[PBEsol] Mg3RuPd2Pb3 (space group P-62m, No. 189), on the lattice of Mg3RuPd2Sn3: near-Fermi-level density of states (DOS, window half-width ≈ 0.2 eV) = 0.449 states/eV per atom